Within r2SCAN+rVV10, a (10-13) slab of MAX-phase AlNTi2 is found to have a surface energy γ of 2.4 J/m².

CsGaS2-mC16 was studied in an optimally tuned hybrid (PBE-based, with a spin-orbit correction), where its calculated Eg^dir − Eg (optimally tuned hybrid) equals 0.02 eV.

hexagonal BrFe2Y2 [#187] was studied in r²SCAN, where its V/N equals 22 A^3/atom.

Within r²SCAN, K4MgCdO4 [I222] is found to have a mass density of 3.28 g/cm3, an E_compound − E_competing phases of 32 meV/atom and a cohesive energy of the solid of 3.34 eV per atom.